Calculations on Fe13In2Ga (space group Amm2) with DFT (r2SCAN) yield a mean distance from In to its 14 nearest neighbours of 2.768 Å.